Simulation summary

DFT-PBE gives a substitutional Sn impurity at the In site in monoclinic H₂InCrO₄ (space group Pm, monoclinic) (1 in 4) a substitutional energy of 1.2 eV. DFT-r2SCAN gives a substitutional Cu impurity at the Ni site (site 2 of 3) in orthorhombic iron nickel boride FeNiB (space group Amm2, orthorhombic) (1 in 8) (remark: doubtful: it includes the strain energy of another functional's geometry) a substitutional energy of 0.8 eV. DFT-PBE predicts that orthorhombic molybdenum diphosphide(010) surface (space group Cmc2₁, orthorhombic) (5.6 Å film) has a specific surface energy of 1.3 J/m2. DFT-PBEsol gives CoAl5 (space group P2/m) a bulk modulus K of 111 GPa. SevenNet-l3i5 (machine-learned potential) predicts that neutral F at an interstitial site in hexagonal lithium iodate (30-atom cell, from the pure elements) has a formation enthalpy of -0.4 eV. B3LYP predicts that trigonal Mo₂SSe₂Te (space group P3m1, trigonal) has a calculated largest eigenvalue gap in the neighborhood of the Fermi level of 1.460 eV and a calculated ε(lowest unoccupied) − ε(highest occupied) of 1.460 eV. r2SCAN+D3(BJ) gives neutral S on the Te site in trigonal PtSTe (space group P3̄m1, trigonal) (24-atom cell) a DOS near E_F (about ±0.4 eV) of 0.337 states/eV per atom. DFT-PBE gives TiPtSi2 (space group Pmn21) a formation energy per atom of -0.6 eV per atom.